| Formula | Symmetry | Functional | Result |
|---|---|---|---|
| GaAl3BP5 | R3m | DFT (r2SCAN) | density 2.799 g/cm³; mean distance to the nearest neighbour 2.245 Å; lattice constant a 3.750 Å; lattice constant c 46.23 Å; mean distance from the P site to its first shell of neighbours 2.300 Å |
| InGaB2Sb4 | Amm2 | DFT (r2SCAN) | density 5.852 g/cm³; mean distance to the nearest neighbour 2.444 Å; lattice constant a 4.044 Å; lattice constant b 8.110 Å; lattice constant c 12.00 Å; mean distance from B to its 4 nearest neighbours 2.381 Å |
| Mg2CdZnSe2S2 | C2 | DFT (r2SCAN) | density 3.856 g/cm³; mean distance to the nearest neighbour 2.429 Å; lattice constant a 12.80 Å; lattice constant b 5.809 Å; lattice constant c 5.805 Å; β of the conventional cell 116.5 ° |
| Sn3PbCl8 | Cm | DFT (r2SCAN) | density 3.898 g/cm³; mean distance to the nearest neighbour 2.673 Å; lattice constant a 11.36 Å; lattice constant b 8.518 Å; lattice constant c 7.980 Å; β of the conventional cell 110.9 ° |
| NiAgBi4 intermetallic | P4/mmm | DFT (r2SCAN) | density 10.39 g/cm³; mean distance to the nearest neighbour 2.914 Å; lattice constant a 4.786 Å; lattice constant c 6.992 Å; mean distance from the Bi site to its 9 nearest neighbours 3.181 Å |
| Sn2Te2SeS | Pm | DFT (r2SCAN) | density 5.565 g/cm³; mean distance to the nearest neighbour 2.757 Å; lattice constant a 6.664 Å; lattice constant b 3.955 Å; lattice constant c 6.834 Å; β of the conventional cell 90.03 ° |
| Ba2AuAs | Fm-3m | hybrid DFT (HSE06) | density 7.105 g/cm³; mean distance to the nearest neighbour 3.462 Å; lattice constant a 7.995 Å; mean distance from the As site to its 8 nearest neighbours 3.462 Å |
| Ni3Au3Ag2 intermetallic | Fmm2 | DFT (PBEsol) | density 14.04 g/cm³; mean distance to the nearest neighbour 2.672 Å; lattice constant a 5.478 Å; lattice constant b 8.946 Å; lattice constant c 9.488 Å; mean distance from Au to its 12 nearest neighbours 2.743 Å |
| Ta2MoO8 (tantalum molybdenum oxide) | Cmm2 | DFT (r2SCAN) | density 6.400 g/cm³; mean distance to the nearest neighbour 1.868 Å; lattice constant a 3.786 Å; lattice constant b 20.60 Å; mean distance from the Ta site to its 5 nearest neighbours 1.949 Å |
| Zr2TiCo6Sn3 intermetallic | Immm | DFT (r2SCAN) | density 8.745 g/cm³; mean distance to the nearest neighbour 2.644 Å; lattice constant a 4.379 Å; lattice constant b 6.203 Å; lattice constant c 13.14 Å; mean distance from Zr to its 8 nearest neighbours 2.711 Å |
| Hf2TiSnC4 (hafnium titanium tin carbide) | P3m1 | DFT (r2SCAN) | density 7.840 g/cm³; mean distance to the nearest neighbour 2.107 Å; lattice constant a 3.576 Å; lattice constant c 10.93 Å; mean distance from the Sn site to its 4 nearest neighbours 2.210 Å |
| Ga8As7Sb | P-4m2 | DFT (r2SCAN) | density 5.326 g/cm³; mean distance to the nearest neighbour 2.462 Å; lattice constant a 8.107 Å; lattice constant c 5.713 Å; mean distance from the Ga site to its 4 nearest neighbours 2.480 Å |